Simulation summary

crystal	symmetry	case	theory	WF [eV]
tetragonal V₄WIr₅ (110) surface	P4/mmm, tetragonal	slab thickness = 5.8 Å	HISS	4.95
cubic Mg₂NiCu (110) surface	Fm3̄m, cubic	slab thickness = 8.7 Å	PBEsol	3.84